Computed values

BeVMn in Ama2, +1% biaxial strain in the (001) plane by PBEsol => calculated band gap 0.00 eV
Ru2Pt in Immm by AM05 => calculated band gap 0.00 eV
K4InTaCl12 in R-3m by PBEsol => calculated band gap 1.67 eV
V2MoRu in Fm-3m, at 6 GPa by r²SCAN => calculated band gap 0.00 eV
sodium chromite in C2/m by r²SCAN => calculated band gap 2.67 eV
ZrMoO5 in Pm, -2% biaxial strain in the (010) plane by PBE0@PBE => calculated band gap 2.74 eV
AsAl3N4 in P-43m by LDA => calculated band gap 0.00 eV
NbW2MoS8 in P3m1, +1.6% (0001) biaxial strain by LDA => calculated band gap 0.00 eV